When the gas-phase dissociative ionization e⁻ + TeCl(NHtBu) → TeCl + NHtBu⁺ (rearranged) + 2 e⁻ is calculated with ωB97M-V//ωB97X-D3(BJ) (remark: not checked against measurements), the 0 K thermochemical threshold energy is 7.13 eV. We ran PBE0-D3(BJ)//ωB97X-D3(BJ) on the gas-phase dissociative ionization e⁻ + W(CO)4(PMe3) → W(CO)4⁺ + PMe3 + 2 e⁻ (remark: not checked against measurements) and found that its 0 K thermochemical threshold energy is 10.52 eV. When the gas-phase dissociative ionization e⁻ + Ti(C5Me5)H3 → TiH3 + C5Me5⁺ + 2 e⁻ is calculated with r²SCAN-D4//ωB97X-D3(BJ) (remark: not checked against measurements), the 0 K thermochemical threshold energy is 10.52 eV. When the gas-phase dissociative ionization e⁻ + Hf(NMe2)2 → Hf(NMe2) + NMe2⁺ (rearranged) + 2 e⁻ is calculated with B2GP-PLYP-D3(BJ)//ωB97X-D3(BJ) (remark: not checked against measurements), the 0 K thermochemical threshold energy is 9.75 eV. When the gas-phase dissociative ionization e⁻ + Zr(NHtBu)(OMe)3 → Zr(OMe)3 + NHtBu⁺ (rearranged) + 2 e⁻ is calculated with ωB97M-V//ωB97X-D3(BJ) (remark: not checked against measurements), the 0 K thermochemical threshold energy is 8.93 eV. We ran PBE0-D3(BJ)//ωB97X-D3(BJ) on the gas-phase ion-pair formation e⁻ + Cu(acac)(py) → Cu(acac)⁻ + pyridine⁺ + e⁻ (acac: acetylacetonato, py: pyridine) (remark: not checked against measurements) and found that its 0 K thermochemical threshold energy is 9.89 eV. We ran CCSD(T)//ωB97X-D3(BJ) on the gas-phase ion-pair formation e⁻ + CF3CHFCF3 → i-C3F7⁺ + H⁻ + e⁻ (parent molecule: 1,1,1,2,3,3,3-heptafluoropropane) (remark: not checked against measurements) and found that its 0 K thermochemical threshold energy is 13.69 eV. We ran CCSD(T)//ωB97X-D3(BJ) on the gas-phase dissociative electron attachment e⁻ + NbF2Cl3 → NbFCl3⁻ + F (remark: not checked against measurements; a large triples correction) and found that its 0 K thermochemical threshold energy is 2.46 eV. When the gas-phase dissociative ionization e⁻ + MoOCl(OiPr) → MoCl(OiPr)⁺ + O + 2 e⁻ is calculated with CCSD(T)//ωB97X-D3(BJ) (remark: not checked against measurements; some of this molecule's thresholds have a large triples correction), the 0 K thermochemical threshold energy is 14.01 eV. We ran B2GP-PLYP-D3(BJ)//ωB97X-D3(BJ) on the gas-phase ion-pair formation e⁻ + MnCp(CO)(SMe2) → MnCp(CO)⁻ + Me2S⁺ + e⁻ (remark: not checked against measurements; spin-contaminated) and found that its 0 K thermochemical threshold energy is 8.84 eV. When the gas-phase ion-pair formation e⁻ + Al(OH)(Me-amd)2 → Al(Me-amd)2⁺ + OH⁻ + e⁻ (Me-amd: N,N'-dimethylacetamidinato) is calculated with B2GP-PLYP-D3(BJ)//ωB97X-D3(BJ) (remark: not checked against measurements), the 0 K thermochemical threshold energy is 7.45 eV. We ran B2GP-PLYP-D3(BJ)//ωB97X-D3(BJ) on the gas-phase ion-pair formation e⁻ + Ti(NHtBu)(OMe)3 → Ti(NHtBu)(OMe)2⁺ + OCH3⁻ + e⁻ (remark: not checked against measurements) and found that its 0 K thermochemical threshold energy is 8.73 eV. When the gas-phase dissociative electron attachment e⁻ + Ti(OtBu)4 → Ti(OtBu)3⁻ + OtBu is calculated with B2GP-PLYP-D3(BJ)//ωB97X-D3(BJ) (remark: not checked against measurements), the 0 K thermochemical threshold energy is 4.40 eV. When the gas-phase dissociative ionization e⁻ + PCl₂(hmds) → PCl₂⁺ + hmds + 2 e⁻ (hmds: bis(trimethylsilyl)amido) is calculated with ωB97M-V//ωB97X-D3(BJ) (remark: not checked against measurements), the 0 K thermochemical threshold energy is 12.21 eV. When the reaction LaCl₃(CO)(g) + e⁻ → LaCl₃(g) + CO⁺(g) + 2e⁻ is calculated with CCSD(T)//ωB97X-D3(BJ) (remark: not checked against measurements), the 0 K thermochemical threshold energy is 14.47 eV. We ran CCSD(T)//ωB97X-D3(BJ) on the gas-phase dissociative electron attachment e⁻ + AlCl2(NEt2) → AlCl(NEt2) + Cl⁻ (remark: not checked against measurements) and found that its 0 K thermochemical threshold energy is 1.60 eV. We ran B2GP-PLYP-D3(BJ)//ωB97X-D3(BJ) on the gas-phase ion-pair formation e⁻ + Mg(OH)(Me-amd) → Mg(OH)⁺ + Me-amd⁻ + e⁻ (Me-amd: N,N'-dimethylacetamidinato) (remark: not checked against measurements) and found that its 0 K thermochemical threshold energy is 10.11 eV. When the gas-phase dissociative electron attachment e⁻ + GeMe2(NMe2) → GeMe2 + NMe2⁻ is calculated with CCSD(T)//ωB97X-D3(BJ) (remark: not checked against measurements; a structure keeps a stray imaginary mode), the 0 K thermochemical threshold energy is 1.57 eV. We ran ωB97M-V//ωB97X-D3(BJ) on the gas-phase dissociative ionization e⁻ + LaCl3(NMe3) → LaCl3⁺ + NMe3 + 2 e⁻ (remark: not checked against measurements) and found that its 0 K thermochemical threshold energy is 11.62 eV. We ran CCSD(T)//ωB97X-D3(BJ) on the gas-phase dissociative electron attachment e⁻ + SiMe3(nBu) → SiMe2(nBu) + CH3⁻ (remark: not checked against measurements) and found that its 0 K thermochemical threshold energy is 3.90 eV. When the gas-phase dissociative electron attachment e⁻ + SiF3(StBu) → SiF2(StBu) + F⁻ is calculated with CCSD(T)//ωB97X-D3(BJ) (remark: not checked against measurements), the 0 K thermochemical threshold energy is 3.60 eV. We ran r²SCAN-D4//ωB97X-D3(BJ) on the reaction La(OAc)₃(g) + e⁻ → La(OAc)₂⁺(g) + OAc(g) + 2e⁻ (remark: not checked against measurements) and found that its 0 K thermochemical threshold energy is 10.44 eV. When the gas-phase dissociative ionization e⁻ + GaCl(NEt2) → Ga(NEt2) + Cl⁺ + 2 e⁻ is calculated with CCSD(T)//ωB97X-D3(BJ) (remark: not checked against measurements), the 0 K thermochemical threshold energy is 15.34 eV. When the gas-phase dissociative electron attachment e⁻ + Ge(dmae)2 → Ge(dmae)⁻ (rearranged) + dmae (dmae: 2-dimethylaminoethoxo) is calculated with PBE0-D3(BJ)//ωB97X-D3(BJ) (remark: not checked against measurements), the 0 K thermochemical threshold energy is 3.66 eV.